DFT results

DD-PBE0 on HSE06 geometries gives substitutional copper on the gallium site in α-gallium(III) nitride (charge -1, spin 1/2, about Cs symmetry, nucleus: Ga with 4 N at 1.92 to 1.97 Å, 3.14 Å from the atom with the most spin) (remark: the isotropic part lacks core polarization) an isotropic ⁶⁹Ga hyperfine coupling a of -21.4 MHz and an axial ⁶⁹Ga hyperfine coupling b (A∥ = a + 2b) of 0.90 MHz.